When ScNiZn (space group #63) is calculated with DFT (r2SCAN), the dip position in the reflection spectrum is 420 nm and the reflectivity at the dip wavelength is 47 %.
When La2Cu4Ge3Si (space group #115) is calculated with DFT (r2SCAN), the dip position in the reflection spectrum is 720 nm and the reflectivity at the dip wavelength is 46 %.
We ran DFT (r2SCAN) on Au2In3 (space group #194) and found that its dip position in the reflection spectrum is 700 nm and its reflectivity at the dip wavelength is 71 %.
When V5WMo2 (space group Pbam) is calculated with DFT (r2SCAN), the dip position in the reflection spectrum is 450 nm and the reflectivity at the dip wavelength is 58 %.